Computed values

According to DFT-HSE06, SnBiTe₃ (P2₁/m) has a calculated band-gap energy of 0.00 eV.

According to DFT-HSE06, ordered Sn₀.₅Ge₀.₅O₂ (Cmmm) (SL with (m, n) = (1, 1)) (remark: doubtful: two programs disagree under PBEsol) has a calculated band-gap energy of 3.06 eV.

According to sX-LDA, ordered TaAs₀.₅P₀.₅ (Imm2) (SL with (m, n) = (1, 1)) has a calculated band-gap energy of 0.00 eV.

According to HSE03, KAu2As (I-42d) has a calculated band-gap energy of 1.11 eV.

At the SCAN level, CaCoRuSiGe (P4mm) (SL with (m, n) = (1, 1)) shows a calculated band-gap energy of 0.00 eV.

At the DFT-HSE06 level, AgAuAl2S4 (P3m1) (1 + 1 superlattice) shows a calculated band-gap energy of 2.39 eV.

According to HISS+SOC, NbIr₃ (P6₃/mmc) has a calculated band-gap energy of 0.00 eV.

According to DFT-r2SCAN, PbMgSeTe (P6₃mc) has a calculated band-gap energy of 1.48 eV.

At the SOGGA level, Na₂SrSeS (P3m1) (SL with (m, n) = (3, 3)) shows a calculated band-gap energy of 2.36 eV.

At the DFT-PBEsol level, SrMg2P2 (I4/mmm) shows a calculated band-gap energy of 0.44 eV.

At the DD-r²SCANH level, K₂CAs₂ (C2/m) shows a calculated band-gap energy of 2.82 eV.

At the DD-RSH-CAM level, Ag₂AlFeCl₆I₂ (P1) (SL with (m, n) = (1, 1)) shows a calculated band-gap energy of 4.60 eV.

At the DFT-HSE06 level, Rb₂AgP (Cmcm) shows a calculated band-gap energy of 1.84 eV.

According to DFT-r2SCAN, BaAg₂ZnSi (Imm2) has a calculated band-gap energy of 0.00 eV.

At the DFT-PBEsol level, ordered Co₂FeAl₀.₅Ga₀.₅ (Pmmn) (SL with (m, n) = (2, 2)) shows a calculated band-gap energy of 0.00 eV.

At the PBEsol+DMFT level, Fe2Co4ZnSi (P4/nmm) (2 + 2 superlattice) shows a calculated band-gap energy of 0.00 eV.